First-principles data

Within r2SCAN meta-GGA, Ag7Po6 in Pmm2, no. 25 (remark: with spin-orbit coupling) is found to have a decomposition energy ΔEd (compound minus competing phases) of 50 meV per atom.
Within r2SCAN meta-GGA, La3Y2Al3O12 in Ia-3d, no. 230 is found to have a density of 5.27 g cm⁻³, a decomposition energy ΔEd (compound minus competing phases) of 47 meV per atom and a cohesive energy per atom of 6.88 eV/atom.
Sr7Sc16CrSe32 in P-1 was studied in HSEsol (remark: the magnetic order is undecided), where its magnetic moment per atom equals 0.07 μ_B/atom.
the (0001) LuGeSe3 surface in P-31c, no. 163 was studied in r²SCAN+rVV10, where its ionisation energy equals 6.52 eV.